First-principles data

Within DFT (r2SCAN), ReSiTa (Ima2, no. 46) (biaxially strained by +1.5% in the (100) plane, cell otherwise fixed) is found to have a DOS within ~0.4 eV of EF of 0.430 states/eV per atom, an E_strained − E_unstrained of 12.88 meV per atom and an average of the two in-plane principal stresses (tension taken as positive) of 8.869 GPa.

Within PW91, HfN3Zr2 (I4/mmm, no. 139) is found to have a DOS within ~0.2 eV of EF of 0.318 states/eV per atom.